DFT results

We ran LDA on the (11-20) face of RbIrTe2 (No. 166) (6.2 Å slab) and found that its calculated band gap is 0.0 eV.
We ran HSE06 on the (110) face of RbAuC2 (No. 123) (6.3 Å slab) and found that its calculated band gap is 3.3 eV.
We ran HSE06 on MgRh3In2 (P4/mmm) and found that its calculated band gap is 0.0 eV.
When the (100) face of Mn2Ga3 (No. 83) (9.0 Å slab) is calculated with HISS, the calculated band gap is 0.0 eV.
When the (001) surface of Ba2VO4 (I4/mmm) (6.6 Å film) is calculated with sX-LDA, the calculated band gap is 3.1 eV.
We ran HSE06 on the (101) face of CoCuSn4 (No. 123) (14.4 Å slab) and found that its calculated band gap is 0.0 eV.
When the (001) face of HfZr2Rh3 (No. 71) (14.9 Å slab) is calculated with HSE06, the calculated band gap is 0.0 eV.
We ran HISS on BaIrIn4 (Pmma) and found that its calculated band gap is 0.0 eV.
When the (100) face of potassium aurate (KAuO2) (No. 63) (6.5 Å slab) is calculated with HSE06, the calculated band gap is 2.5 eV.
We ran HSEsol+SOC on the (100) face of stannite Cu2HgGeTe4 (No. 121) (6.1 Å slab) and found that its calculated band gap is 0.9 eV.
We ran PBEsol on Cs2NaLaBr4Cl2 (I4/mmm) and found that its calculated band gap is 4.4 eV.
When a 2D slab of MoTlOCl4 (No. 5) (1 monolayer) is calculated with HSE06, the calculated band gap is 2.1 eV.
When the (11-20) surface of CsYbS2 (R-3m) (7.9 Å film) is calculated with HSE12s (remark: 4f levels left out), the calculated band gap is 3.4 eV.
We ran HSE06 on the (001) face of Hf5NbRu6 (No. 71) (20.3 Å slab) and found that its calculated band gap is 0.0 eV.
When Sc3GaN4 (No. 215) is calculated with r2SCAN, the calculated band gap is 2.4 eV.
When Rh5In6 (Immm) is calculated with r2SCAN+SOC, the calculated band gap is 0.0 eV.